Simulation summary

Crystal & Symmetry & Case & Theory & Remark & Result \\
\hline
gas-phase dissociative ionization e⁻ + Si(OMe)3(OEt) → Si(OMe)3 + OEt⁺ (rearranged) + 2 e⁻ & - & - & ωB97M-V//ωB97X-D3(BJ) & not checked against measurements & 0 K thermochemical threshold energy 11.62 eV \\
amorphous SiO2 with 4.1×10¹⁴ OH/cm² & - & reaction [C4H12NSi]* + Mo(PhEt)2 → [C4H12NSi]Mo(PhEt)* + PhEt (Mo(PhEt)2 = bis(ethylbenzene)molybdenum) at a full inhibitor layer of bis(dimethylamino)dimethylsilane (bound by SiMe2(NMe2)2 + H* → SiC4H12N* + C2H7N; 2.1 per nm²), in-plane cell area 1.45 nm², pressure of the gas 10 Pa & transition-state theory on ωB97M-V//r²SCAN+rVV10 & not checked against measurements; from a constrained structure, not a true saddle; one patch of a glass that a learned potential made; the slab has a lower form; with estimated vibrations & log10(r_net / s⁻¹) per site at 150 °C, competing reactions neglected -17.4; log10(r_net / s⁻¹) per site at 250 °C, competing reactions neglected -14.2; log10(r_net / s⁻¹) per site at 350 °C, competing reactions neglected -12.2 \\
hydroxylated wurtzite ZnO(0001), with 5.6 bridging OH per nm² & - & surface O atom (bonded to H and Zn, and to C of the adsorbate; donating an H bond to O; 0.6 Å above the adsorbate-free surface's top heavy atom) beside intact adsorbed acetic acid, coverage 0.92 per nm² & PBEsol ΔSCF on r²SCAN+rVV10 geometries & the slab has an unscreened polarization field; the slab's own field lowers the top's lines by roughly 0.2 eV against the substrate's; at best metastable, as a reacted form is lower; a bond of the surface opens & O 1s binding energy (referenced to the vacuum level of the adsorbate-free surface, calibrated to one measured line) 535.15 eV; O 1s chemical shift referenced to the substrate's own O 1s line 1.63 eV \\
Sb substituting for Si at the (131) twin boundary in C54 TiSi2 & - & one solute atom per 0.73 nm², with a the shortest axis and c the longest & r2SCAN & not checked against measurements & ΔE_seg for the lowest-energy segregation site, bulk TiSi2 substitutional reference (negative = attractive) 0.01 eV \\
alpha-germanium & - & Ti_i, in the lowest-energy configuration along its migration path & HSE06 & the same calculation in r2SCAN missed its lab check & diagonal component of the isotropic elastic dipole tensor, P11 = P22 = P33 (charge state +1, EF at VBM, positive for lattice expansion) 5.9 eV \\
clean copper (111) surface & - & reaction [C4H10N]* + HfCp(NMe2)3 → NMe2* + [C4H10N]Hf(C5H5)(NMe2)2 (HfCp(NMe2)3 = (cyclopentadienyl)tris(dimethylamido)hafnium) at a full inhibitor layer of butylamine (bound by BuNH2 → C4H10N* + ½ H2; 6.1 per nm²), less one molecule per cell,, cell footprint 1.48 nm² & r²SCAN+rVV10 & not checked against measurements & ΔE, separated reactants → adsorbed products -0.20 eV; energy of the separated products relative to the separated reactants 0.73 eV \\
the gas-phase dissociative electron attachment e⁻ + GaH2(OH) → GaH2⁻ + OH & - & - & CCSD(T)//ωB97X-D3(BJ) & not checked against measurements & 0 K thermochemical threshold energy 3.48 eV \\
balanced reaction Mo(C6H6)2(g) + 6 CH3CH(CH3)OH(g) ⟶ Mo(s) + 6 C2H4(g) + 6 CH3C(CH3)O(g) & - & - & ωB97M(2) with measured sublimation enthalpies & the same calculation in ωB97M-V missed its lab check & ΔH_298K for the reaction 3.96 eV \\
Ti(HCl)(NH2)Cl on N/Ti-terminated TiN(100) & - & - & optB88-vdW//rev-vdW-DF2 & the same calculation in rev-vdW-DF2 missed its lab check & formation energy referenced to solid Ti and gas-phase HCl, NH3 and H2 -3.42 eV \\
amorphous InGaZnO4 with a low mass density of 4.75 g cm⁻³ & - & O atom (bonded to 1 In, 2 Ga and 1 Zn; 2.92 Å from the defect) at an O vacancy holding one H (charge +1; as H on metal; the missing O was bonded to 2 In and 1 Zn; nearest metals In at 2.1 Å, Zn at 2.5 Å, In at 2.6 Å, Zn at 2.9 Å and Zn at 3.7 Å) & r2SCAN & not checked against measurements; a learned potential made the glass; without the cell's charged background, about 0.2 eV higher per unit of positive charge; with the core hole its sign may differ & O 1s XPS binding energy shift (initial-state approximation) referenced to the mean of all O sites in the defect-free film 1.00 eV; initial-state O 1s core-level shift (CLS) from the same atom's binding energy in the pristine structure 0.35 eV \\
(010)-oriented monoclinic HfO2 between two (001)-oriented TiN electrodes with O added at an areal density of 3.7 nm⁻² & - & Ti atom (bonded to 1 O at 1.92 Å, 4 N at 1.94 to 2.13 Å and 1 F at 2.33 Å; bonded to the added F; in the electrode's outer plane) at F on N's site (in the electrode's outer plane) in a stack & r²SCAN ΔSCF & atoms' shifts narrowly missed their lab check; one small model of the interface & Ti 2p3/2 BE (vs. EF, calibrated to one measured line) 455.58 eV; Ti 2p core-level shift relative to the mean binding energy inside the defect-free electrode 0.61 eV \\
the aqueous cleavage of the Hf-O bond of Hf(OH)3-OHf(OH)3 (a cluster model of HfO2) by HF2⁻ & - & 1 further explicit water, etchant at 1 mol/L, a path on which the metal first binds the new group & r²SCAN-D4/SMD//B3LYP-D4 & this method missed its lab check; the change with temperature is unreliable; the metal has fewer neighbors than in many solids, so may react far more easily than its film; the metal may hold too few waters; with so few waters the separated reactants lie too high, so the etchant seems too reactive; ωB97M-V's barriers on metals are below measured ones; forms with a further bridge, which can be much lower, were left out & log10 of the Eyring rate constant per bond (s⁻¹) at 80 °C and 1 M etchant 4.4 \\
adsorbate-free Rh(111) & - & surface Rh atom (bonded to 9 Rh, and to C of the adsorbate; 0.1 Å above the adsorbate-free surface's top heavy atom) beside reacted ZnEt2 (split into C2H5Zn (on Rh) and C2H5 (on Rh)), surface coverage 1.01 nm⁻² & r²SCAN ΔSCF on r²SCAN+rVV10 geometries & its lab check passed, but had no case like this; other products may be lower & Rh 3d5/2 BE (vs. EF, one-point calibration to experiment) 307.07 eV; Rh 3d5/2 chemical shift referenced to the substrate's own Rh 3d5/2 line -0.15 eV; initial-state part of BE(Rh 3d5/2) − BE(substrate Rh 3d5/2) -0.31 eV; relaxation contribution to the Rh 3d5/2 chemical shift with respect to the substrate peak 0.16 eV \\
gaseous BBr3(SMe2) & - & name: tribromo(dimethyl sulfide)boron & binary-encounter-Bethe (BEB) theory on Hartree-Fock orbitals with an ωB97M-V threshold & not checked against measurements & Maxwellian EII rate coefficient at kT_e = 2 eV 6.9e-16 m³/s; Maxwellian EII rate coefficient at kT_e = 3 eV 5.6e-15 m³/s; Maxwellian EII rate coefficient at kT_e = 5 eV 3.5e-14 m³/s; Maxwellian EII rate coefficient at kT_e = 10 eV 1.7e-13 m³/s \\
acetic acid adsorbed on clean Al(111) & - & molecular adsorption, coverage 0.91 nm⁻² & rev-vdW-DF2 & the same calculation in r2SCAN+rVV10 missed its lab check & E_slab+ads − E_slab − E_ads,free -0.93 eV \\
β-Si3N4 & P63/m & C on Si's site, charge -2, atom: N with 1 C at 1.51 Å and 2 Si at 1.71 to 1.72 Å, 1.5 Å from the defect & r2SCAN & - & N Bader charge q (ground state) -1.89 e; change in N Bader charge relative to the perfect crystal 0.42 e \\
hafnium nitride (HfN) & No. 225 & Co diffusion via vacancies, on the N sublattice, in a pair with one N vacancy & RPBE on r²SCAN geometries & not checked against measurements; activation energies built on it missed their lab check & barrier to long-range 3D migration 2.77 eV; energy of the highest solute–vacancy exchange transition state above the lowest-energy solute–vacancy pair 2.77 eV \\
slab model of the orthorhombic Pca21 HfO2 (101) surface (free-standing, 8 cation layers) & - & polar c axis, 1 O adsorbed as peroxide per 36 Å² cell on each surface & HSE06 on r²SCAN+rVV10 geometries & not checked against measurements; it may have no barrier to the lower form; only metastable; the k-mesh can miss a band edge & bulk-referenced electron affinity (positive polarization face) 1.54 eV; electron affinity of the P− face measured from the bulk EC 3.83 eV \\
the gas-phase dissociation TaMeCl2 → TaMeCl + Cl & - & - & CCSD(T)//ωB97X-D3(BJ) & not checked against measurements; a ground state's spin is unsure & ΔE_diss(0 K) 5.09 eV \\
Ca/Zr co-substituted GaN in the layered hexagonal phase, kept flat, with cation-site fractions of 8.33% and 8.33%, respectively & - & zero pressure, one Ga40Ca4Zr4N48 SQS & LDA & not checked against measurements & a-axis length 3.377 Å; c 4.631 Å \\
In-doped antipolar orthorhombic Pbca HfO2 with 18.8% In on the cation sites and 4.69% charge-compensating O vacancies on the O sites & - & zero pressure, one Hf26In6O61 SQS & PBEsol & not checked against measurements & shortest cell edge in the pseudocubic setting 5.044 Å; second-longest pseudocubic lattice parameter 5.074 Å; longest edge of the pseudocubic cell 5.212 Å \\
dissociative electron capture by gaseous AlOCl to give AlCl⁻ and atomic oxygen & - & - & ωB97M-V//ωB97X-D3(BJ) & not checked against measurements & 0 K thermochemical threshold energy 4.16 eV \\
corundum (alumina) & - & Zr_Al, charge +1, atom: O with 3 Al at 1.85 to 2.01 Å and 1 Zr at 1.98 Å, 2.0 Å from the defect & PBEsol ΔSCF on r²SCAN geometries & such values missed their lab check & O 1s core-level binding energy shift from the defect-free crystal 0.62 eV \\
a-InGaZnO (In:Ga:Zn = 2:1:1) & - & In atom (bonded to 6 O at 2.08 to 2.34 Å), pristine structure from quench run 2 & r2SCAN & such values missed their lab check, which had only other elements; a learned potential made the glass & C_Q (e²qQ/h) of ¹¹⁵In -168 MHz; EFG tensor asymmetry 0.66 \\
Si-terminated CoSi2(111) surface with one Si atom at 4.5 Å depth replaced by P & - & - & rev-vdW-DF2 & this method missed its lab check on pure metals; the thin clean slab is slightly more stable with its upper planes slid & energy change on replacing one silicon atom with phosphorus drawn from gaseous PH3 less 3/2 H2, the removed atom going to solid silicon -0.22 eV; energy of segregation from the corresponding site 6.1 Å deep to this site (negative if favorable) 0.01 eV \\
gaseous acetaldehyde (MeCHO) & - & O atom (bonded to C), isolated molecule & r²SCAN on r²SCAN+rVV10 geometries & - & ground-state QTAIM charge of O -1.14 e; Bader charge of O with the core hole (hole charge included) -0.62 e \\
gaseous ZrCl2(NEtMe) & - & name: dichloro(ethylmethylamido)zirconium & binary-encounter-Bethe (BEB) theory on Hartree-Fock orbitals with an ωB97M-V threshold & not checked against measurements; Hartree-Fock's electronic state may differ from DFT's & total cross section for ionization by electron impact at 50 eV 19.3 Å²; total cross section for ionization by electron impact at 70 eV 20.4 Å²; total cross section for ionization by electron impact at 100 eV 19.8 Å²; total cross section for ionization by electron impact at 200 eV 15.6 Å²; total cross section for ionization by electron impact at 500 eV 9.09 Å²; total cross section for ionization by electron impact at 1000 eV 5.49 Å² \\
pristine Cu(111) against a methylated amorphous SiO2 model of SiOCH bearing 2.8 Si-CH3 and 1.4 OH groups per nm² & - & initial uptake of bis(ethylcyclopentadienyl)ruthenium after the inhibitor (dimethylamino)trimethylsilane (100 Pa; a layer with a one-molecule gap in each cell wherever it stays, which leaves SiOCH with none), precursor supplied at 10 Pa & transition-state theory on optB88-vdW//r²SCAN+rVV10 (no better than guessing on published processes) & r2SCAN+rVV10 missed its lab check on sticking probabilities; first steps on ideal surfaces, not a film's selectivity; one patch of a glass that a learned potential made; the limits are for a further step that takes 1 s or no time; the slab may have a lower form; this approach missed its lab check on selectivity; uptake on Cu(111) may be too high; uptake on SiOCH may be too high & lower bound on the base-10 logarithm of the uptake rate on Cu(111) relative to SiOCH at 150 °C 9.4; lower bound on the base-10 logarithm of the uptake rate on Cu(111) relative to SiOCH at 250 °C 9.8; lower bound on the base-10 logarithm of the uptake rate on Cu(111) relative to SiOCH at 350 °C 7.6; upper estimate of log10 of the uptake rate on Cu(111) relative to SiOCH at 150 °C 18.1; upper estimate of log10 of the uptake rate on Cu(111) relative to SiOCH at 250 °C 13.2; upper estimate of log10 of the uptake rate on Cu(111) relative to SiOCH at 350 °C 10.4 \\
SiH4 adsorbed on Ru/Si-terminated CsCl-type RuSi(110) & - & - & rev-vdW-DF2 & this method missed its lab check on binding energies; some starts fell apart, so it may be short-lived & adsorption Gibbs free energy ΔG_ads(T, p) at T = 200 °C and p = 10 Pa, harmonic approximation -0.43 eV; adsorption Gibbs free energy ΔG_ads(T, p) at T = 300 °C and p = 10 Pa, harmonic approximation -0.19 eV; adsorption Gibbs free energy ΔG_ads(T, p) at T = 400 °C and p = 10 Pa, harmonic approximation 0.04 eV \\
F adatom on free-standing monolayer GaTe & - & - & HSE06 & the same atoms are lower as another defect; not checked against measurements & defect formation energy in the neutral charge state, with the chemical potential set by F2 gas -1.51 eV \\
wurtzite CoO(0001) with 5.7 bridging OH per nm² (a model of native cobalt oxide) & - & pyridine adsorbed, cell footprint 1.40 nm² & transition-state theory on HSE06-D3(BJ)//r²SCAN+rVV10 & not checked against measurements; includes a rearrangement of the surface & Arrhenius activation energy of molecular desorption at 250 °C 0.93 eV; log10 of the rate coefficient for molecular desorption in s⁻¹ at 150 °C 5.7; log10 of the rate coefficient for molecular desorption in s⁻¹ at 250 °C 7.8; log10 of the rate coefficient for molecular desorption in s⁻¹ at 350 °C 9.2; log10 of the rate coefficient for molecular desorption in s⁻¹ at 450 °C 10.3 \\
BN & F-43m & vacancy of B next to a vacancy of N, in its lowest form at each charge & r2SCAN & not checked against measurements & lowest principal elastic dipole moment at charge 0 (positive sign: defect expands the lattice) -3.0 eV; intermediate principal elastic dipole component, charge 0 (sign convention: positive = expansive) 15.0 eV; elastic dipole tensor, max. principal value (q = 0, > 0 for expansion) 15.0 eV \\